Calculated properties

PBE0-D3(BJ)//ωB97X-D3(BJ) run on dipolar dissociation (DD) channel e⁻ + Ni(PF3)4 → [PF3]⁻ + [Ni(PF3)3]⁺ + e⁻ (gas phase) (remark: not checked against measurements; the double hybrid and the other functionals disagree) finished: thermodynamic threshold (T = 0 K) = 9.54 eV
B2GP-PLYP-D3(BJ)//ωB97X-D3(BJ) run on gas-phase dissociative ionization e⁻ + InMe2(OH) → InMe2 + OH⁺ + 2 e⁻ (remark: not checked against measurements) finished: thermodynamic threshold (T = 0 K) = 16.90 eV
CCSD(T)//ωB97X-D3(BJ) run on gas-phase DEA reaction CF2ClI + e⁻ → CFClI⁻ + F (remark: not checked against measurements) finished: thermodynamic threshold (T = 0 K) = 2.46 eV
CCSD(T)//ωB97X-D3(BJ) run on electron-induced heterolytic cleavage NbO(OH) → Nb(OH)⁺ + O⁻ in the gas phase (remark: not checked against measurements; some of this molecule's thresholds have a large triples correction) finished: thermodynamic threshold (T = 0 K) = 12.72 eV
r²SCAN-D4//ωB97X-D3(BJ) run on gas-phase dissociative ionization e⁻ + AsCl2(OEt) → AsCl(OEt)⁺ + Cl + 2 e⁻ (remark: not checked against measurements) finished: thermodynamic threshold (T = 0 K) = 11.03 eV
ωB97M-V//ωB97X-D3(BJ) run on formation of the MoH2Cl2⁺/Cl⁻ ion pair (cation rearranged) in electron collisions with free MoH2Cl3 molecules (remark: not checked against measurements; a ground state's spin is unsure) finished: thermodynamic threshold (T = 0 K) = 8.35 eV
r²SCAN-D4//ωB97X-D3(BJ) run on process AsFCl2(g) + e⁻ → AsCl2(g) + F⁺(g) + 2e⁻ (remark: not checked against measurements) finished: thermodynamic threshold (T = 0 K) = 22.03 eV
B2GP-PLYP-D3(BJ)//ωB97X-D3(BJ) run on gas-phase dissociative ionization e⁻ + InMe2(iPr) → InMe(iPr)⁺ + CH3 + 2 e⁻ (remark: not checked against measurements) finished: thermodynamic threshold (T = 0 K) = 8.23 eV